First-principles data

Mn6CAs2 in P-31m, at a pressure of 10 GPa by DFT-PBEsol → cell volume per atom 11.2 Å^3/atom
BaLaFeRuO6 in P-421m by DFT-PBEsol → net magnetization 0.56 μ_B/atom
Ga5Al2P3Sb4 in R3m, (0001) biaxial strain, ε = +1% by vdW-DF2 → cell volume per atom 28.5 Å^3/atom
Cs2Au2HfSe4 in C222 by DFT (LDA) → cell volume per atom 28.4 Å^3/atom
Mn2Co3Sn in P-3m1 by DFT-PBEsol → net magnetization 1.50 μ_B/atom
ZrTeSe4 in C2/m, (100) biaxial strain, ε = +1.5% by DFT (LDA) → cell volume per atom 26.0 Å^3/atom
Hf2TiSe4Te2 in C2/m by HSE06+D3(BJ) (remark: doubtful: it includes the strain energy of another functional's geometry) → E_form -1.23 eV atom⁻¹
ordered Ti1.5Hf1.5V in Immm by DFT-PBEsol → density of states within about 0.2 eV of the Fermi energy 1.824 states/eV per atom
Ga5H9 in I4mm by r2SCAN+D3(BJ) → cell volume per atom 16.0 Å^3/atom
ordered In0.4Al0.6P0.2As0.8 in Imm2, (001) biaxial strain, ε = +3% by DFT-PBEsol → strain-induced change in total energy 12.17 meV per atom, mean in-plane stress (negative in compression) 2.602 GPa
FeOI in P2/c by PBEsol+SOC → maximum site-projected spin moment 3.572 Bohr magnetons, largest orbital moment magnitude on any atom 0.053 Bohr magnetons
ZnInPO in Pmc21, under uniaxial strain of -0.75% in the [100] direction by DFT (r2SCAN) → density of states within about 0.2 eV of the Fermi energy 0.049 states/eV per atom, strain-induced change in total energy 0.356 meV per atom, axial stress under uniaxial loading (tensile positive) -0.801 GPa